TaZr3Mo3Al [R3] by DFT-PBEsol => bulk elastic modulus 161 GPa
MgAl2Se4 [I-42m] by PET-OMat-S (machine-learned potential) => bulk elastic modulus 36 GPa
Al3PAs2 [I4/mmm] by MACE-MPA-0 (machine-learned potential) => bulk elastic modulus 87 GPa
KBiSe2 [R3m] by DFT-PBEsol => bulk elastic modulus 35 GPa
BaSrPb2Br8 [P-1] by DFT (LDA) => bulk elastic modulus 22 GPa
RbKNaSb [F-43m] by MACE-MPA-0 (machine-learned potential) => bulk elastic modulus 13 GPa
TiNbGa2As2 [P4mm] by DFT-PBEsol => bulk elastic modulus 130 GPa
WMoSi2 [P4mm] by DFT-PBEsol => bulk elastic modulus 245 GPa
AgGaI4 [I-4] by DFT-PBEsol => bulk elastic modulus 8 GPa
Ti3Zn [Pm-3n] by HISS => bulk elastic modulus 128 GPa
Pt2AuZn3 [P4/mmm] by PET-OMAD-S (machine-learned potential) => bulk elastic modulus 165 GPa
TiNbMoCo [F-43m] by SevenNet-l3i5 (machine-learned potential) => bulk elastic modulus 162 GPa
In2GaN2As [P3m1] by PET-OMat-S (machine-learned potential) => bulk elastic modulus 84 GPa
Y2Se2Te [Immm] by GAM => bulk elastic modulus 37 GPa
Na2SeS [P63mc] by DFT-PBEsol => bulk elastic modulus 25 GPa
NiGaSn [F-43m] by DFT-PBEsol => bulk elastic modulus 105 GPa
NaZnCdGaO4 [I-4] by WC (remark: doubtful: it relaxed to a cell whose proportions differ from the given one's by over 8%) => bulk elastic modulus 85 GPa
LuO2 [C2/m] by DFT-PBEsol => bulk elastic modulus 171 GPa
SrOsRuO6 [P312] by SOGGA11 => bulk elastic modulus 82 GPa
Zn6SnO8 [Fm-3m] by rigid-ion Morse (force field) => bulk elastic modulus 144 GPa
NaYSSe [R3m] by DFT-PBEsol => bulk elastic modulus 45 GPa
Ca2Cu4SeS3 [Cm] by DFT-PBEsol => bulk elastic modulus 84 GPa
Ti2NiAl3 [P3m1] by PET-OMat-S (machine-learned potential) => bulk elastic modulus 99 GPa
MgTiPtPd [F-43m] by DFT-PBEsol => bulk elastic modulus 158 GPa